When monoclinic Zr8Ir5RhFe2 in Cm, No. 8 is calculated with PET-OMat-S (machine-learned potential), the bulk modulus is 149 GPa.

We ran GGA-PBEsol on hexagonal Hf3Zr3CoSb2 in P-62m, No. 189 and found that its bulk modulus is 131 GPa.

When rhombohedral RbTaBr6 in R-3m, No. 166 is calculated with GGA-PBEsol, the bulk modulus is 9 GPa.

We ran MACE-MPA-0 (machine-learned potential) on orthorhombic Ni5IrGe3 in Amm2, No. 38 and found that its bulk modulus is 190 GPa.

When hexagonal SrAl2 in P6/mmm, No. 191 (keeping the SrGa2 lattice) is calculated with GGA-PBEsol, the bulk modulus is 61 GPa.

When rhombohedral Ru2RhAl4 in R-3m, No. 166 is calculated with GGA-PBEsol, the bulk modulus is 172 GPa.

We ran MACE-MPA-0 (machine-learned potential) on tetragonal Cs2Ba2PAs in P4mm, No. 99 and found that its bulk modulus is 13 GPa.

When tetragonal Ti2MoCo6Al3 in P4/mmm, No. 123 is calculated with MACE-MPA-0 (machine-learned potential), the bulk modulus is 185 GPa.

We ran SevenNet-0 (machine-learned potential) on tetragonal Sc4ZrTaCo6 in I4/mmm, No. 139 and found that its bulk modulus is 129 GPa.

When Y2Al3Si2 in C2/m is calculated with r²SCAN, the bulk modulus is 91 GPa.

When Sr2CdZnO2S2 in P3m1 is calculated with HSE, the bulk modulus is 65 GPa.

We ran HSE on Mn3Ga in Pmm2 and found that its bulk modulus is 57 GPa.

We ran PET-OMAD-S (machine-learned potential) on monoclinic Y2Sc3GaN6 in Pm, No. 6 and found that its bulk modulus is 182 GPa.

When tetragonal La2RhNiB2N2 in P-4m2, No. 115 is calculated with PET-OMat-S (machine-learned potential), the bulk modulus is 155 GPa.

When tetragonal MgSc2Se4 in I-4, No. 82 is calculated with HSE, the bulk modulus is 24 GPa.

When tetragonal Ir2PtAl3 in P4/mmm, No. 123 is calculated with r²SCAN, the bulk modulus is 233 GPa.

We ran r²SCAN on monoclinic NbIr2 in C2/m, No. 12 and found that its bulk modulus is 288 GPa.

When rhombohedral FrCrTe2 in R-3m, No. 166 is calculated with GGA-PBEsol, the bulk modulus is 36 GPa.

When tetragonal TaW6Al in P4/mmm, No. 123 is calculated with EAM (force field), the bulk modulus is 233 GPa.

We ran GGA-PBEsol on hexagonal Zr4C2SbS in P-6m2, No. 187 and found that its bulk modulus is 162 GPa.

We ran MACE-MPA-0 (machine-learned potential) on monoclinic CaTiN2O8 in C2/m, No. 12 and found that its bulk modulus is 97 GPa.

When tetragonal Mg4Sc5Ni in P4/mmm, No. 123 is calculated with HSE, the bulk modulus is 56 GPa.

We ran PET-MAD-S 1.6 (machine-learned potential) on cubic NbW2 in Fd-3m, No. 227 and found that its bulk modulus is 228 GPa.

We ran r²SCAN on cubic YW4Cu3O12 in Im-3, No. 204 and found that its bulk modulus is 222 GPa.